cubic titanium carbide TiC (Fm-3m), Bi diffusion via vacancies, on C's site, paired with a vacancy of C, rich limits set by the pure elements or spontaneous vacancies, ignoring other compounds
functional: optB86b-vdW on r2SCAN geometries
remark: the same calculation in r2SCAN missed its lab check; diffusion in real samples may be far faster
activation energy for diffusion including vacancy formation in the titanium-rich limit: 2.99 eV
activation energy for diffusion including vacancy formation in the carbon-rich limit: 3.85 eV

tetragonal molybdenum silicide MoSi₂ (I4/mmm), La diffusion via vacancies, on Si's site, paired with a vacancy of Si, rich limits set by the pure elements or spontaneous vacancies, ignoring other compounds
functional: PBEsol on r2SCAN geometries
remark: the same calculation in r2SCAN missed its lab check; may not be converged with the cell's size; diffusion in real samples may be far faster
activation energy for diffusion including vacancy formation in the molybdenum-rich limit: 1.27 eV
activation energy for diffusion including vacancy formation in the silicon-rich limit: 2.17 eV

cubic nickel silicide NiSi₂ (Fm-3m), Ca diffusion via vacancies, on Si's site, paired with a vacancy of Si, rich limits set by the pure elements or spontaneous vacancies, ignoring other compounds
functional: optB86b-vdW on r2SCAN geometries
remark: the same calculation in r2SCAN missed its lab check; diffusion in real samples may be far faster
activation energy for diffusion including vacancy formation in the nickel-rich limit: 0.77 eV
activation energy for diffusion including vacancy formation in the silicon-rich limit: 1.26 eV

cubic Au (Fm-3m), Cu diffusion via vacancies, on Au's site, paired with a vacancy of Au
functional: optB86b-vdW on r2SCAN geometries
remark: the same calculation in r2SCAN missed its lab check on differences between solutes
activation energy of diffusion with equilibrium vacancies: 1.16 eV
E_a for diffusion at constant c_v: 0.55 eV

NbAl3 (I4/mmm), Be migration by the vacancy mechanism, on Al's site, paired with a vacancy of Al, rich limits set by the pure elements or spontaneous vacancies, ignoring other compounds
functional: r2SCAN meta-GGA
remark: this method missed its lab check; diffusion in real samples may be far faster
activation energy for diffusion including vacancy formation in the niobium-rich limit: 3.15 eV
activation energy for diffusion including vacancy formation in the aluminum-rich limit: 3.79 eV

cubic hafnium nitride HfN (Fm-3m), Sn diffusion via vacancies, on Hf's site, paired with a vacancy of Hf, rich limits set by the pure elements or spontaneous vacancies, ignoring other compounds
functional: r2SCAN meta-GGA
remark: this method missed its lab check; diffusion in real samples may be far faster
activation energy for diffusion including vacancy formation in the hafnium-rich limit: 4.50 eV
activation energy for diffusion including vacancy formation in the nitrogen-rich limit: 3.61 eV

orthorhombic rhodium silicide RhSi (Pnma), Ca diffusion via vacancies, on Si's site, paired with a vacancy of Si, axes b < a < c, rich limits set by the pure elements or spontaneous vacancies, ignoring other compounds
functional: optB86b-vdW on r2SCAN geometries
remark: the same calculation in r2SCAN missed its lab check; an upper bound; diffusion in real samples may be far faster
activation energy for diffusion including vacancy formation in the rhodium-rich limit: 2.22 eV
activation energy for diffusion including vacancy formation in the silicon-rich limit: 3.79 eV

TaSi2 (P6222), Fe migration by the vacancy mechanism, on Ta's site, paired with a vacancy of Ta, rich limits set by the pure elements or spontaneous vacancies, ignoring other compounds
functional: RPBE on r2SCAN geometries
remark: the same calculation in r2SCAN missed its lab check; an upper bound; a lower path may be missing; diffusion in real samples may be far faster
activation energy for diffusion including vacancy formation in the tantalum-rich limit: 7.95 eV
activation energy for diffusion including vacancy formation in the silicon-rich limit: 6.62 eV

cubic ruthenium silicide RuSi (Pm-3m), La diffusion via vacancies, on Ru's site, paired with a vacancy of Ru, rich limits set by the pure elements or spontaneous vacancies, ignoring other compounds
functional: optB86b-vdW on r2SCAN geometries
remark: the same calculation in r2SCAN missed its lab check; an upper bound; diffusion in real samples may be far faster
activation energy for diffusion including vacancy formation in the ruthenium-rich limit: 3.48 eV
activation energy for diffusion including vacancy formation in the silicon-rich limit: 2.88 eV

orthorhombic nickel silicide Ni₂Si (Pnma), vanadium diffusion via vacancies, on Ni's site, paired with a vacancy of Ni, axes b < a < c, rich limits set by the pure elements or spontaneous vacancies, ignoring other compounds
functional: PBEsol on r2SCAN geometries
remark: the same calculation in r2SCAN missed its lab check; diffusion in real samples may be far faster
activation energy for diffusion including vacancy formation in the nickel-rich limit: 2.69 eV
activation energy for diffusion including vacancy formation in the silicon-rich limit: 1.76 eV

cubic Al (Fm-3m), Fe diffusion via vacancies, on Al's site, paired with a vacancy of Al
functional: r2SCAN meta-GGA
remark: this method missed its lab check on differences between solutes
activation energy of diffusion with equilibrium vacancies: 2.06 eV
E_a for diffusion at constant c_v: 1.32 eV

cubic zirconium carbide ZrC (Fm-3m), Cd diffusion via vacancies, on Zr's site, paired with a vacancy of Zr, rich limits set by the pure elements or spontaneous vacancies, ignoring other compounds
functional: r2SCAN meta-GGA
remark: this method missed its lab check; an upper bound; a lower path may be missing; diffusion in real samples may be far faster
activation energy for diffusion including vacancy formation in the zirconium-rich limit: 9.25 eV
activation energy for diffusion including vacancy formation in the carbon-rich limit: 8.10 eV